Simulation summary

With r2SCAN+rVV10, we obtain for P-6m2 GaSe(0001) on Fm-3m MgSe(100) an ideal work of separation of 0.238 J/m^2, a shortest nearest-neighbour distance across the interface of 3.61 angstrom and an interfacial dipole shift of -0.0454 eV.
Calculations on CaTiSiO5(100) with a hexagonal C(0001) overlayer with r2SCAN+rVV10 (remark: this method failed a lab check: work of separation) yield an ideal work of separation of 0.339 J/m^2.
With r2SCAN+rVV10, we obtain for CaSe(100) with an ErAuSn(100) overlayer an ideal work of separation of 0.652 J/m^2, a shortest nearest-neighbour distance across the interface of 2.78 angstrom and an interfacial dipole shift of 1.09 eV.
Calculations on Ta(110) with a ScAl3(110) overlayer with r2SCAN+rVV10 yield an ideal work of separation of 3.49 J/m^2, a shortest nearest-neighbour distance across the interface of 2.61 angstrom and an interfacial contact potential of -0.844 eV.
With r2SCAN+rVV10, we obtain for C2/m TaSb2(20-1) on P21/c Bi2O3(010) (remark: this method failed a lab check: work of separation) an ideal work of separation of 0.637 J/m^2.
Calculations on TbAs(100) with a Li(100) overlayer with r2SCAN+rVV10 yield an ideal work of separation of 1.05 J/m^2, a shortest nearest-neighbour distance across the interface of 2.42 angstrom and an interfacial contact potential of -0.889 eV.
With r2SCAN+rVV10, we obtain for PbF2(110) with a CuInSe2(110) overlayer an ideal work of separation of 0.627 J/m^2, a shortest nearest-neighbour distance across the interface of 2.12 angstrom and an interfacial dipole shift of 1.10 eV.
Calculations on Im-3m Fe(110) on I4/mcm Co2B(110), fit 4 with r2SCAN+rVV10 yield an ideal work of separation of 5.17 J/m^2, a shortest nearest-neighbour distance across the interface of 2.32 angstrom and an interfacial contact potential of 0.137 eV.
With r2SCAN+rVV10, we obtain for B(11-20) with an AlAs(110) overlayer an ideal work of separation of 1.55 J/m^2, a shortest nearest-neighbour distance across the interface of 2.02 angstrom and an interfacial dipole shift of 0.512 eV.
With r2SCAN+rVV10, we obtain for Ti2AlN(0001) with a PdGe(101) overlayer an ideal work of separation of 4.13 J/m^2, a shortest nearest-neighbour distance across the interface of 2.50 angstrom and an interfacial contact potential of -0.0569 eV.
With r2SCAN+rVV10, we obtain for Fm-3m CoSi2(110) on Pmc21 AlGaN2(010) [wurtzite (10-10)], fit 4 (remark: this method failed a lab check: work of separation) an ideal work of separation of 2.40 J/m^2.
With r2SCAN+rVV10, we obtain for tetragonal PbTiO3(100) with a MgAu(110) overlayer (remark: this method failed a lab check: work of separation) an ideal work of separation of 1.26 J/m^2.
With r2SCAN+rVV10, we obtain for rhombohedral LaAlO3(10-14) with a Rh2O3(010) overlayer, lattice match 2 an ideal work of separation of 3.26 J/m^2, a shortest nearest-neighbour distance across the interface of 1.94 angstrom and an interfacial dipole shift of 1.36 eV.
Calculations on Bi2Se3(0001) with a Zr2Ni(211) overlayer with r2SCAN+rVV10 (remark: this method failed a lab check: work of separation) yield an ideal work of separation of 3.06 J/m^2.
Calculations on Ho2O3(110) with a SiC(110) [F-43m] overlayer with r2SCAN+rVV10 yield an ideal work of separation of 2.02 J/m^2, a shortest nearest-neighbour distance across the interface of 1.69 angstrom and an interfacial dipole shift of 2.60 eV.
With r2SCAN+rVV10, we obtain for Pm-3m Mg3NF3(100) on Pm-3m BaSnO3(100) an ideal work of separation of 3.21 J/m^2, a shortest nearest-neighbour distance across the interface of 2.08 angstrom and an interfacial dipole shift of -0.625 eV.